First-principles data

RPBE+D4 run on interstitial F at the coincidence interface of tetragonal MoSi2(110) with two sheets of graphene, solute coverage of one atom per 0.71 nm², surface unit cells matched 4:13, relative rotation 13.9°, 2.1% and 1.8% strain on graphene (remark: the same calculation in r2SCAN missed its lab check; an idealized interface, with no sites tried inside the graphene) finished: Rice–Wang ΔW_sep per solute atom (solute on the graphene fracture surface, < 0 if embrittling) = 2.01 eV
PBE0-D3(BJ)//ωB97X-D3(BJ) run on vapor-phase oxidative addition (OA) step PtCl₂(CO)₂ + HBr → PtHBrCl₂(CO)₂ (remark: the same calculation in ωB97M-V missed its lab check on activation energies) finished: singlet TS enthalpy relative to isolated reactants (T = 298 K) = 158.6 kJ mol⁻¹